DFT results

compound  system  functional  remark  result
a bilayer of WSSe (Se-W-S from the bottom) on WSSe (S-W-Se from the bottom) in AbA BcB stacking  under a vertical pressure of 8 GPa, sites lettered from the bottom, anions in capitals  HSE06 on r2SCAN+rVV10 geometries  not checked against measurements  zone-center VBM energy with the top-side vacuum level set to zero -5.756 eV; proportion of the valence-band-edge state localised in layer 1 from the bottom 44 %; proportion of the valence-band-edge state localised in layer 2 from the bottom 56 %; energy of the conduction band bottom at K with the top-side vacuum level set to zero -4.206 eV; share of the CBM partial charge density in layer 1 from the bottom 100 %; share of the CBM partial charge density in layer 2 from the bottom 0.00 %
single quintuple layer of In2S2Se in the α-In2Se3 type with S-In-S-In-Se atomic sheets from the bottom  relaxed from a polar start, fourfold metal below and sixfold above  DFT-r2SCAN  not checked against measurements; another form is lower than the polar one  valence band edge Ev relative to the vacuum above the top surface -6.638 eV; CBM vs. vacuum (top surface) -5.718 eV
a 6-layer stack of MoS2 in AbA CaC AbA BcB CaC AbA stacking  sites lettered from the bottom, anions in capitals  HSE06 on r2SCAN+rVV10 geometries  not checked against measurements  zone-center VBM energy with the top-side vacuum level set to zero -5.836 eV; proportion of the valence-band-edge state localised in layer 1 from the bottom 0.00 %; proportion of the valence-band-edge state localised in layer 2 from the bottom 3 %; proportion of the valence-band-edge state localised in layer 3 from the bottom 12 %; proportion of the valence-band-edge state localised in layer 4 from the bottom 32 %; proportion of the valence-band-edge state localised in layer 5 from the bottom 40 %
a bilayer of GaSe-type In2SSe (S-In-In-Se from the bottom) in AbbA BccB stacking  sites lettered from the bottom, anions in capitals  DFT (LDA)  not checked against measurements  valence band edge Ev relative to the vacuum above the top surface -5.831 eV; CBM vs. vacuum (top surface) -4.640 eV
parallel bilayer of Bi2SeTe2 in AbCaB CaBcA stacking  sites lettered from the bottom, anions in capitals  HSE06 on r2SCAN+rVV10 geometries  not checked against measurements  valence band edge vs. the vacuum level above the top surface (at 0.08 of the way along Γ→K) -5.512 eV; proportion of the valence-band-edge state localised in layer 1 from the bottom 50 %; proportion of the valence-band-edge state localised in layer 2 from the bottom 50 %; CBM at Γ vs. vacuum (top surface) -4.498 eV; share of the CBM partial charge density in layer 1 from the bottom 50 %; share of the CBM partial charge density in layer 2 from the bottom 50 %
antiparallel CdCl2/ZrSe2 heterobilayer with AbC BaC stacking (CdCl2 on top)  sites lettered from the bottom, anions in capitals, strained to a common lattice  optB86b-vdW  not checked against measurements  valence band edge Ev relative to the vacuum above the top surface -5.710 eV; CBM vs. vacuum (top surface) -5.252 eV
4-layer GaS stack in AbbA BccB CaaC AccA stacking order  sites lettered from the bottom, anions in capitals  rev-vdW-DF2 with spin-orbit coupling  not checked against measurements  valence band edge vs. the vacuum level above the top surface (at 0.10 of the way along Γ→K) -5.933 eV; proportion of the valence-band-edge state localised in layer 1 from the bottom 13 %; proportion of the valence-band-edge state localised in layer 2 from the bottom 36 %; proportion of the valence-band-edge state localised in layer 3 from the bottom 37 %; proportion of the valence-band-edge state localised in layer 4 from the bottom 14 %; CBM at Γ vs. vacuum (top surface) -4.183 eV
bilayer of WSiGeN4 (N-Si-N-W-N-Ge-N from the bottom) on WSiGeN4 (N-Ge-N-W-N-Si-N from the bottom) in AbBcBbA BaAcAaB stacking  sites lettered from the bottom, anions in capitals  r2SCAN+rVV10  not checked against measurements  zone-center VBM energy with the top-side vacuum level set to zero -5.511 eV; proportion of the valence-band-edge state localised in layer 1 from the bottom 50 %; proportion of the valence-band-edge state localised in layer 2 from the bottom 50 %; energy of the conduction band bottom at K with the top-side vacuum level set to zero -3.750 eV; share of the CBM partial charge density in layer 1 from the bottom 50 %; share of the CBM partial charge density in layer 2 from the bottom 50 %
an α-In2Se3-type monolayer of Ga2Se2Te (Se-Ga-Te-Ga-Se from the bottom)  relaxed from a polar start, fourfold metal below and sixfold above  r2SCAN+rVV10  not checked against measurements; rough, as the gap is nearly or fully closed; the polar form is unstable; another form is lower than the polar one  zone-center VBM energy with the top-side vacuum level set to zero -5.347 eV; CBM at Γ vs. vacuum (top surface) -5.220 eV
bilayer of GaSe-type Ga2SSe (Se-Ga-Ga-S from the bottom) on GaS in AbbA BaaB stacking  sites lettered from the bottom, anions in capitals, strained to a common lattice  optB86b-vdW  not checked against measurements  valence band edge Ev relative to the vacuum above the top surface -6.178 eV; CBM vs. vacuum (top surface) -4.342 eV
an α-In2Se3-type monolayer of Ga2S2Se (S-Ga-Se-Ga-S from the bottom)  relaxed from a polar start, fourfold metal below and sixfold above  PBEsol with spin-orbit coupling  not checked against measurements  zone-center VBM energy with the top-side vacuum level set to zero -6.030 eV; CBM at Γ vs. vacuum (top surface) -5.210 eV
ZrSSe (S/Zr/Se, bottom to top) atop monolayer HfSe2, AbC AcB stacking  sites lettered from the bottom, anions in capitals, strained to a common lattice  r2SCAN+rVV10  not checked against measurements  zone-center VBM energy with the top-side vacuum level set to zero -5.941 eV; proportion of the valence-band-edge state localised in layer 1 from the bottom 99 %; proportion of the valence-band-edge state localised in layer 2 from the bottom 1 %; E_CBM(M) − E_vac (top side) -5.209 eV; share of the CBM partial charge density in layer 1 from the bottom 3 %; share of the CBM partial charge density in layer 2 from the bottom 97 %
rhombohedrally stacked bilayer MoSi2N4 (AbBcBbA–BcCaCcB)  under a vertical pressure of 4 GPa, sites lettered from the bottom, anions in capitals  rev-vdW-DF2  not checked against measurements  valence band edge Ev relative to the vacuum above the top surface -5.214 eV; CBM vs. vacuum (top surface) -3.796 eV
180°-rotated PbBr2 homobilayer of CdI2 type in the AbC AcB stacking  sites lettered from the bottom, anions in capitals  optB86b-vdW  not checked against measurements  valence band edge Ev relative to the vacuum above the top surface -7.075 eV; CBM vs. vacuum (top surface) -4.361 eV
SnSSe-on-GaSe heterobilayer in the AbbA CbA stacking, SnSSe planes S-Sn-Se bottom to top  sites lettered from the bottom, anions in capitals, strained to a common lattice  rev-vdW-DF2 with spin-orbit coupling  not checked against measurements  valence band edge vs. the vacuum level above the top surface (at 0.21 of the way along Γ→K) -5.702 eV; proportion of the valence-band-edge state localised in layer 1 from the bottom 86 %; proportion of the valence-band-edge state localised in layer 2 from the bottom 14 %; E_CBM(M) − E_vac (top side) -5.316 eV; share of the CBM partial charge density in layer 1 from the bottom 5 %; share of the CBM partial charge density in layer 2 from the bottom 95 %
two-dimensional TaOF2 monolayer with the NbOI2-type lattice  relaxed from a polar start  r2SCAN+rVV10  not checked against measurements; it has no polar well; another form is lower than the polar one  valence-band maximum (VBM) at S vs. vacuum above the slab -5.947 eV; CBM at Γ vs. vacuum (top surface) -5.325 eV
bilayer MoSSe with the S–S interface (Se–Mo–S/S–Mo–Se) and AbA BcB stacking  at +4% biaxial strain, sites lettered from the bottom, anions in capitals  HSE06 on r2SCAN+rVV10 geometries  not checked against measurements  zone-center VBM energy with the top-side vacuum level set to zero -4.971 eV; proportion of the valence-band-edge state localised in layer 1 from the bottom 46 %; proportion of the valence-band-edge state localised in layer 2 from the bottom 54 %; energy of the conduction band bottom at K with the top-side vacuum level set to zero -4.381 eV; share of the CBM partial charge density in layer 1 from the bottom 100 %; share of the CBM partial charge density in layer 2 from the bottom 0.00 %
a bilayer of SnSSe (S-Sn-Se from the bottom) on SnSe2 in AbC BaC stacking  sites lettered from the bottom, anions in capitals, strained to a common lattice  rev-vdW-DF2  not checked against measurements  valence band edge Ev relative to the vacuum above the top surface -5.913 eV; CBM vs. vacuum (top surface) -5.430 eV
AbA-BcB-AbA-BcB-CaC-AbA-stacked 6L WS2  sites lettered from the bottom, anions in capitals  optB86b-vdW  not checked against measurements  valence band edge Ev relative to the vacuum above the top surface -5.414 eV; CBM vs. vacuum (top surface) -4.351 eV
AbBcA BaCcB-stacked bilayer In2Te3 (α-In2Se3 structure) with the tetrahedral sides facing outward  sites lettered from the bottom, anions in capitals  rev-vdW-DF2 with spin-orbit coupling  not checked against measurements; a layer's own planes slip at some shifts, so it may keep its form only by symmetry  zone-center VBM energy with the top-side vacuum level set to zero -4.569 eV; proportion of the valence-band-edge state localised in layer 1 from the bottom 69 %; proportion of the valence-band-edge state localised in layer 2 from the bottom 31 %; CBM at Γ vs. vacuum (top surface) -4.337 eV; share of the CBM partial charge density in layer 1 from the bottom 48 %; share of the CBM partial charge density in layer 2 from the bottom 52 %
a bilayer of H-MoSeTe (Se-Mo-Te from the bottom) in AbA BcB stacking  sites lettered from the bottom, anions in capitals  rev-vdW-DF2 with spin-orbit coupling  not checked against measurements  valence-band maximum (VBM) at K vs. vacuum above the slab -4.387 eV; proportion of the valence-band-edge state localised in layer 1 from the bottom 100 %; proportion of the valence-band-edge state localised in layer 2 from the bottom 0.00 %; energy of the conduction band bottom at K with the top-side vacuum level set to zero -3.651 eV; share of the CBM partial charge density in layer 1 from the bottom 0.00 %; share of the CBM partial charge density in layer 2 from the bottom 100 %
parallel bilayer of CdI2-type ZnCl2 on HfS2 in AbC AbC stacking  sites lettered from the bottom, anions in capitals, strained to a common lattice  r2SCAN+rVV10  not checked against measurements  zone-center VBM energy with the top-side vacuum level set to zero -6.567 eV; proportion of the valence-band-edge state localised in layer 1 from the bottom 100 %; proportion of the valence-band-edge state localised in layer 2 from the bottom 0.00 %; E_CBM(M) − E_vac (top side) -5.094 eV; share of the CBM partial charge density in layer 1 from the bottom 100 %; share of the CBM partial charge density in layer 2 from the bottom 0.00 %
PtSSe-on-GaS heterobilayer in the AbbA CbA stacking, PtSSe planes Se-Pt-S bottom to top  sites lettered from the bottom, anions in capitals, strained to a common lattice  optB86b-vdW  not checked against measurements  valence band edge Ev relative to the vacuum above the top surface -6.498 eV; CBM vs. vacuum (top surface) -4.961 eV
a bilayer of HfSSe (S-Hf-Se from the bottom) on SnS2 in AbC BcA stacking  sites lettered from the bottom, anions in capitals, strained to a common lattice  rev-vdW-DF2 with spin-orbit coupling  not checked against measurements  zone-center VBM energy with the top-side vacuum level set to zero -5.769 eV; proportion of the valence-band-edge state localised in layer 1 from the bottom 0.00 %; proportion of the valence-band-edge state localised in layer 2 from the bottom 100 %; E_CBM(M) − E_vac (top side) -5.458 eV; share of the CBM partial charge density in layer 1 from the bottom 75 %; share of the CBM partial charge density in layer 2 from the bottom 25 %